Simulation summary

DFT-r2SCAN gives O diffusion along the Σ13 (320)[001] symmetric tilt grain boundary in fcc Cu (remark: this method missed its lab check) a segregation energy relative to the most stable site in bulk Cu (negative = favourable) of -1.14 eV.